{"formula": "Si0.5Ge0.5(100)-(2×1), with one Cl on each dimer atom", "case": "etch step (*Si)GeCl3 + *Ge-Cl → *Si + *Ge + GeCl4(g) (GeCl4 leaving, with a neighbour's Cl; once the site has reacted with 2 Cl2), at the Ge that starts bonded to Cl at 2.18, Cl at 2.18, Cl at 2.19, Cl at 2.78 and Si at 2.53 Å, whose 2.53 Å bond breaks, 1.22 nm² cell", "xc": "rev-vdW-DF2//r2SCAN+rVV10", "remark": "r2SCAN+rVV10 missed its lab check on desorption; includes the strain of a crowded layer; may include the relief of strain in an etched pit; one random arrangement of the alloy", "ΔEr (final state: separated products) [eV]": -0.64, "desorption energy of the gas-phase product [eV]": 0.26}
{"formula": "clean Nb(110) surface after uptake of 13.0 O atoms/nm²", "case": "surface unit cell of 0.92 nm²", "xc": "rev-vdW-DF2//r2SCAN+rVV10", "remark": "r2SCAN+rVV10 missed its lab check on level shifts", "work function (WF) [eV]": 4.92, "work function change upon surface modification [eV]": 0.20}
{"formula": "Sn-doped monoclinic HfO2 (P21/c) with 6.25% of cation sites substituted", "case": "on a (001) polar-phase template at 0% epitaxial strain, in its own energetically favored orientation, one Hf30Sn2O64 quasirandom configuration", "xc": "r2SCAN+rVV10", "remark": "not checked against measurements", "calculated band-gap energy (counting any defect levels) [eV]": 4.38}
{"formula": "CuBr (110) surface", "case": "reaction Cu* + Br* + 2 pyridine(g) → Cu vacancy + CuBr(py)2(g) (py = pyridine) at a top Cu atom (originally bonded to 3 Br), surface unit cell of 1.78 nm²", "xc": "r2SCAN+rVV10", "remark": "not checked against measurements; the whole slab distorted, so it may not be the real surface", "ΔE_rxn per atom removed (overall reaction) [eV]": 0.17}
{"formula": "slab of Pca2_1 Hf0.5Zr0.5O2(001) in contact on both sides with the Si face of short-circuited CoSi2(001) electrodes", "case": "8 cation planes thick, ordered alloy, fluorite-type CoSi2 strained to fit the film, abrupt single-domain model, polarization counted from cubic fluorite, with 1 O removed for each outermost cation at its top interface, at the bottom electrode", "xc": "r2SCAN+rVV10", "remark": "this method missed its lab check; the electrode is strained by up to 5.1%; includes any change in the interface's bonding", "effective electrode screening length (λ_eff) [angstrom]": -0.028}
{"formula": "a-In–Ga–Zn–O with cation ratio In:Ga:Zn = 1:3:6", "case": "O atom (bonded to 1 In and 3 Zn; 3.61 Å from the defect) at an O vacancy (charge 0; the missing O was bonded to 1 Ga and 3 Zn; nearest metals Ga at 1.4 Å, Zn at 1.7 Å, Zn at 1.8 Å, Zn at 2.5 Å and Zn at 3.5 Å)", "xc": "HSE06 on r2SCAN geometries", "remark": "such values missed their lab check; a learned potential made the glass", "C_Q (e²qQ/h) of ¹⁷O [MHz]": -2.85}
{"formula": "rhombohedral perovskite AlLaO3", "case": "N atom occupying an O lattice site adjacent to an Al-site vacancy, lowest formation energy configuration for each q", "xc": "DFT (r2SCAN)", "remark": "rough, as the host's stress is far from linear; not checked against measurements", "relaxation volume in charge state +1 with the Fermi level at the valence band maximum [Å^3]": 5.5, "relaxation volume ΔV_rel of the +1 charge state, Fermi energy at the conduction band edge [Å^3]": 4.5}
{"formula": "the aqueous cleavage of the In-O bond of InCl2(H2O)-OIn(OH)2(H2O) (a cluster model of In2O3) by HF2⁻", "case": "3 further explicit waters, etchant at 1 mol/L, a path on which the metal first binds the new group", "xc": "ωB97M-V/SMD//B3LYP-D4", "remark": "this method missed its lab check; the change with temperature is unreliable; the metal has fewer neighbors than in many solids, so may react far more easily than its film; the metal may hold too few waters; ωB97M-V's barriers on metals are below measured ones; forms with a further bridge, which can be much lower, were left out", "Gibbs free energy of activation ΔG‡ at 80 °C for the greatest climb from the reactants or any previously reached minimum [kJ/mol]": 43.6, "per-bond log10 TST rate (rate in s⁻¹) for 1 M etchant at T = 80 °C": 6.4}
{"formula": "otherwise clean GaP(110)", "case": "reaction In(CH3)2* → InCH3* + CH3* (decomposition of an adsorbed fragment; the group's CH3 moves to a surface Ga atom that is three or more bonds from its site, and its In atom bonds to a surface Ga atom that is three or more bonds from its site) at two bonded surface atoms (Ga-CH3 and P-In(CH3)2), 1.25 nm² cell", "xc": "r2SCAN+rVV10", "length of the newly formed C-Ga bond in the product [angstrom]": 1.98, "In-Ga distance in the product between the atoms that were meant to bond [Å]": 3.33}
{"formula": "tungsten (110) after deposition of 7.1 Cl per nm² onto the bare surface", "case": "one impact of a neutral 25 eV Ar atom, normal incidence, impact parameter 1.48 Å to Cl (1.9 Å above the top) and 0.57 Å to W (at the top), slab at 0 K, at the instant of peak force on the projectile", "xc": "DFT (r2SCAN)", "remark": "not checked against measurements; one trajectory, not a mean", "potential energy referenced to the undisturbed surface and a distant projectile [eV]": 12.19}
{"formula": "a-In–Ga–Zn–O with cation ratio In:Ga:Zn = 1:4:1", "case": "Ga atom (bonded to 4 O at 1.81 to 1.89 Å) (the 4th highest in coupling of 4 such), quenched, defect-free, sample ID 3", "xc": "HSE06 on r2SCAN geometries", "remark": "such values missed their lab check; a learned potential made the glass; the sign means little, as η is near 1", "⁷¹Ga quadrupolar coupling constant C_Q [MHz]": -17.3}
{"formula": "GaN(0001) carrying 0.75 F per outermost Ga atom, with 3.8 N/nm² each replaced by 3 F", "case": "removal of one surface atom as GaF3(g), surface unit cell of 1.05 nm²", "xc": "rev-vdW-DF2//r2SCAN+rVV10", "remark": "not checked against measurements; a rebuilt layer, which a real surface needn't reach; an upper bound; the polar slab has an unscreened field", "removal energy of the most easily removed site found, with surface species providing any ligands [eV]": 2.12}
{"formula": "amorphous indium zinc oxide with an atomic In:Zn ratio of 2:1", "case": "O atom (neighbours Zn at 2.04 Å (which has 4 O), In at 2.12 Å (5 O), In at 2.31 Å (5 O); 2.66 Å from the defect) at interstitial H (charge -1; as H on metal; nearest metals In at 1.9 Å, In at 2.0 Å, In at 2.2 Å, In at 3.0 Å and Zn at 3.3 Å)", "xc": "HSE06 on r2SCAN geometries", "remark": "such values missed their lab check; a learned potential made the glass; usually not the lowest form at this charge; includes a lasting rearrangement of the glass", "C_Q (e²qQ/h) of ¹⁷O [MHz]": -3.61, "asymmetry ηQ of the quadrupole coupling tensor": 0.79}
{"formula": "the reaction Si3H8* → SiH3SiH2* + SiH3* on Si-terminated NbSi2(10-12) precovered with 5.2 I per nm²", "case": "1.53 nm² cell", "xc": "rev-vdW-DF2", "remark": "this method missed its lab check on clean surfaces' barriers; the layer rearranges into a higher form than its reference, and a lower one may exist; an adsorbed state may be short-lived; DFT didn't follow the whole path", "reverse reaction barrier with respect to separately adsorbed products [eV]": 1.91}
{"formula": "monoclinic HfO2", "case": "Al atom occupying a Hf lattice site adjacent to an O-site vacancy, 3-fold Hf-coordinated O site, mean distance 2.08 Å, total magnetic moment 1 μB for q = +2 and 0 μB for q = +1, metastable configuration for q = +1", "xc": "DD-r2SCAN", "mass-weighted atomic displacement between the relaxed +2 and +1 charge states [amu^½ Å]": 5.19, "largest atom displacement on changing charge state, +2/+1 [angstrom]": 0.51}
{"formula": "IrO2", "sg": "P42/mnm", "case": "Ag on Ir's site", "xc": "RPBE on r2SCAN geometries", "remark": "not checked against measurements", "dissolution energy of Ag with elemental bulk Ag and Ir as reference states [eV]": 2.49}
{"formula": "solid Ti(C8H14NO2)2(NEt2)2 (C8H14NO2 has SMILES COCCN=C(C)C=C(C)[O-])", "case": "molecular crystal, space group P21/c, Z = 4 in the primitive cell, hypothetical structure based on the Zr analogue", "xc": "rev-vdW-DF2", "mean distance between bonded titanium and oxygen atoms [angstrom]": 1.963, "mean distance between bonded titanium and nitrogen atoms [angstrom]": 2.126, "intermolecular d_min(H···H) [angstrom]": 2.20, "smallest intermolecular C–H separation [angstrom]": 2.80, "intermolecular d_min(C···C) [angstrom]": 3.53}
{"formula": "interstitial H near the Si3N4/Si(111) interface", "case": "2.4 Å from interface 1 into the Si, q = +1: bonded to 1 Si, q = -1: bonded to 1 Si", "xc": "hybrid DFT (HSE06)", "remark": "one site in one model; a metastable level; this method missed its lab check", "thermodynamic charge-state transition energy (0/-1) from the top of the silicon valence band [eV]": 0.92, "trap level depth Ec − Et for the 0/-1 transition, relative to Ec of silicon [eV]": 0.21, "(0/-1) charge transition level above the VBM of amorphous Si3N4 [eV]": 2.39, "Ec − E(0/-1), amorphous Si3N4 [eV]": 2.05}
{"formula": "gas-phase dissociative ionization e⁻ + In(NH2)(NHtBu)2 → In(NHtBu)2⁺ + NH2 + 2 e⁻", "xc": "ωB97M-V//ωB97X-D3(BJ)", "remark": "not checked against measurements", "reaction threshold energy from thermochemistry at 0 K [eV]": 9.02}
{"formula": "formation of adsorbed 1,5-cyclooctadiene and O* from cyclo[CH(O)CH2CH2CHCHCH2CH2CH]* on Pt(111)", "case": "cod: 1,5-cyclooctadiene", "xc": "optB88-vdW//rev-vdW-DF2", "remark": "the same calculation in rev-vdW-DF2 missed its lab check", "activation energy (Ea) relative to the adsorbed reactant state [eV]": 0.97}
{"formula": "initially bare monoclinic WO3 (001) surface after exchanging 2.8 O nm⁻² for 2 Br apiece", "case": "surface unit cell of 1.08 nm²", "xc": "HSE06//r2SCAN+rVV10", "VBM of the upper half of the slab vs. vacuum [eV]": -7.63, "LUMO energy of the top half of the slab with respect to the vacuum level [eV]": -6.29}
{"formula": "InGaZnO4 (indium gallium zinc oxide)", "sg": "P2/m, #10", "case": "Ga-on-Zn antisite defect adjacent to an O interstitial, ordered-cation model, N↑ − N↓ equivalent to 1 μB at q = 0 and 0 μB at q = -1", "xc": "DD-r2SCAN", "remark": "one charge is never the lowest (negative U); such values missed their lab check", "E(q = 0, Req of q = -1) − E(q = 0, Req of q = 0) [eV]": 1.36, "dimensionless Huang–Rhys coupling constant S for the defect relaxing in charge state 0 from its charge -1 geometry": 45, "effective mode energy in charge state 0, one-dimensional 0/-1 configuration coordinate [meV]": 27, "E(q = -1, Req of q = 0) − E(q = -1, Req of q = -1) [eV]": 1.88, "dimensionless Huang–Rhys coupling constant S for the defect relaxing in charge state -1 from its charge 0 geometry": 60, "effective mode energy in charge state -1, one-dimensional 0/-1 configuration coordinate [meV]": 29}
{"formula": "a-In–Ga–Zn–O with cation ratio In:Ga:Zn = 1:3:2", "case": "O atom (neighbours Ga at 1.93 Å (which has 4 O), Ga at 1.93 Å (4 O), Zn at 1.99 Å (4 O), Zn at 2.16 Å (4 O); 1.76 Å from the defect) at an O vacancy (charge +2; the missing O was bonded to 1 In, 1 Ga and 2 Zn; nearest metals Ga at 2.0 Å, Zn at 2.1 Å, Zn at 2.5 Å, In at 2.7 Å and Ga at 3.5 Å), broadening of 1 eV, energy axis shifted so the ZnO peak matches experiment", "xc": "r2SCAN with a full core hole", "remark": "such values missed their lab check; a learned potential made the glass; includes a lasting rearrangement of the glass", "O K-edge absorption threshold (taken at a cross-section of 0.25 Mb) [eV]": 532.85, "O K-edge XAS intensity-weighted average energy (IWAE, 528–548 eV) [eV]": 538.68, "X-ray absorption peak energy Ep (O K edge, 1st of 3 peaks) [eV]": 535.2, "energy position of oxygen K-edge XANES peak 2 of 3 [eV]": 538.0, "O K-edge XAS peak energy E_peak (3rd of 3) [eV]": 545.0}
{"formula": "cubic Y2O3", "sg": "Ia-3", "case": "Ge on Y's site next to a vacancy of O, charge -2, spin 1/2, on the Y site with 6 O at a mean 2.28 Å, about C1 symmetry, nucleus: O with 4 Y at 2.19 to 2.32 Å, 3.43 Å from the atom with the most spin", "xc": "r2SCAN on HSE06 geometries", "quadrupolar coupling constant χ of oxygen-17 [MHz]": -0.91, "atomic spin population (Voronoi partitioning) [electrons]": 0.033}